Crystal	Symmetry	System	Functional	Result
Pt₈La₃Ca	Cm, monoclinic	potassium atom occupying a lanthanum lattice site (KLa) (next to 1 Ca, 3 La and 12 Pt), 1-in-9 replacement	HSE12s	density of states within about 0.4 eV of the Fermi level 0.462 states/eV per atom
ZrZnInAl	Pmmm	Ag substituting for In, 1 in 8	r2SCAN meta-GGA	density of states within about 0.4 eV of the Fermi level 0.267 states/eV per atom
Pd₆FeHf	P6₃/mmc, hexagonal	-	r2SCAN meta-GGA	density of states within about 0.4 eV of the Fermi level 0.448 states/eV per atom; spin polarisation near the Fermi level -23.83 %; largest spin moment on one atom 3.666 μB
Al₂Zn₂FeMn₃	Fmmm, orthorhombic	-	r2SCAN meta-GGA	density of states within about 0.4 eV of the Fermi level 0.488 states/eV per atom; spin polarisation near the Fermi level -36.41 %; shear modulus (Hill average) 74.00 GPa; Young's modulus (Hill average) 183.1 GPa; largest spin moment on one atom 3.272 μB; energy of mixing from Fe2ZnAl and Mn2ZnAl in the P4/mmm structure -8.052 meV/atom
PdBr₂	P4₂/mnm, tetragonal	selenium atom occupying a bromine lattice site (SeBr), 6.25% Se doping	HSE06 hybrid DFT	density of states within about 0.4 eV of the Fermi level 0.215 states/eV per atom
TiHf₂Te₉	P1̄, triclinic	-	HSE06+D3(BJ)	density of states within about 0.4 eV of the Fermi level 0.259 states/eV per atom
Ir₃Sc₄	R3̄m, rhombohedral	-	DFT (PBEsol)	density of states within about 0.4 eV of the Fermi level 0.498 states/eV per atom
ScIr2In	Fm-3m	Mg substituting for In, 1 in 8	r²SCAN+SOC	density of states within about 0.4 eV of the Fermi level 0.161 states/eV per atom